Calculated properties

Calculations on interstitial Pd in diamond cubic Si [Fd-3m] (neutral) with r2SCAN + T-matrix and Boltzmann transport (remark: this method missed its lab check; rough, as an atom is too loosely held to be harmonic) yield a concentration of defects at which the phonon thermal conductivity at 300 K falls by 10% of 2.6e+18 cm⁻³ and a concentration of defects at which the phonon thermal conductivity at 300 K falls by 50% of 5.1e+19 cm⁻³.

With PBEsol (partly with r2SCAN force constants) + T-matrix and Boltzmann transport, we obtain for an Au interstitial in gallium arsenide (defect charge +1, carrier-phonon scattering not included) (remark: the same calculation in r2SCAN missed its lab check on dopants that give free carriers; the defect's scattering is probably a little low; rough, as an atom is too loosely held to be harmonic) a concentration of defects at which the phonon thermal conductivity at 300 K falls by 10% of 2.7e+18 cm⁻³ and a concentration of defects at which the phonon thermal conductivity at 300 K falls by 50% of 5.4e+19 cm⁻³.

Calculations on a Mn-on-In substitution in cubic indium(III) oxide (C2 In site, charge state +2, 2 unpaired electrons, phonon scattering by free carriers neglected) with r2SCAN + T-matrix and Boltzmann transport (remark: this method missed its lab check on dopants that give free carriers; the defect's scattering is probably a little low; leaves out scattering by the defect's spin or reorientation; sensitive to a small gap between the defect's levels) yield a concentration of defects at which the phonon thermal conductivity at 300 K falls by 10% of 7.4e+19 cm⁻³.

With r2SCAN + T-matrix and Boltzmann transport, we obtain for a Mg interstitial in zincblende aluminum phosphide (defect charge +2, carrier-phonon scattering not included) (remark: this method missed its lab check on dopants that give free carriers; the defect's scattering is probably a little low) a concentration of defects at which the phonon thermal conductivity at 300 K falls by 10% of 1.1e+19 cm⁻³ and a concentration of defects at which the phonon thermal conductivity at 300 K falls by 50% of 1.8e+20 cm⁻³.

Calculations on a Zn interstitial in gallium antimonide (neutral charge state) with r2SCAN + T-matrix and Boltzmann transport (remark: this method missed its lab check) yield a concentration of defects at which the phonon thermal conductivity at 300 K falls by 10% of 3.4e+18 cm⁻³ and a concentration of defects at which the phonon thermal conductivity at 300 K falls by 50% of 7.4e+19 cm⁻³.

Calculations on interstitial F in wurtzite GaN [P63mc] (charge +1, no free-carrier scattering, averaged over directions) with r2SCAN + T-matrix and Boltzmann transport (remark: this method missed its lab check on dopants that give free carriers; the defect's scattering is probably a little low; rough, as an atom is too loosely held to be harmonic; its structure depends on the supercell's size) yield a concentration of defects at which the phonon thermal conductivity at 300 K falls by 10% of 5.2e+18 cm⁻³ and a concentration of defects at which the phonon thermal conductivity at 300 K falls by 50% of 7.1e+19 cm⁻³.

With r2SCAN + T-matrix and Boltzmann transport, we obtain for a Fe-on-C substitution in 4H-silicon carbide (4H stacking, cubic-like k site of C, charge +1, 1 unpaired electron, Fe relaxed away from the site like an interstitial beside a vacancy, free-carrier–phonon scattering omitted, averaged over crystal directions) (remark: this method missed its lab check on dopants that give free carriers; the defect's scattering is probably a little low; leaves out scattering by the defect's spin or reorientation; may not be converged in the phonon mesh) a concentration of defects at which the phonon thermal conductivity at 300 K falls by 10% of 1.5e+18 cm⁻³ and a concentration of defects at which the phonon thermal conductivity at 300 K falls by 50% of 3.3e+19 cm⁻³.

With HSE06 (partly with r2SCAN force constants) + T-matrix and Boltzmann transport, we obtain for interstitial B in ZnInGaO4 [R3m] (ordered model, charge +3, no free-carrier scattering, averaged over directions) (remark: the same calculation in r2SCAN missed its lab check on dopants that give free carriers; the defect's scattering is probably a little low; the real, disordered material conducts heat much less well) a concentration of defects at which the phonon thermal conductivity at 300 K falls by 10% of 9e+18 cm⁻³ and a concentration of defects at which the phonon thermal conductivity at 300 K falls by 50% of 1.7e+20 cm⁻³.